DFT results

| Formula | Symmetry | Case | Method | Remark | DOS near E_F (about ±0.2 eV) [states/eV per atom] |
|---|---|---|---|---|---|
| RhAg3Zn4 | P4/mmm | (110) surface, d_slab = 6.5 Å | DFT (PBEsol) | doubtful | 0.340 |
| V3WAl2C2 | P3m1 | (11-20) surface, 4.4 Å film | SOGGA | - | 0.535 |